Ir2CoNiCu2Al6 (I4mm); LDA (remark: doubtful: it includes the strain energy of another functional's geometry); excess enthalpy over a mechanical mixture of P4mm IrCoCuAl3 and P4mm IrNiCuAl3 -0.841 meV atom⁻¹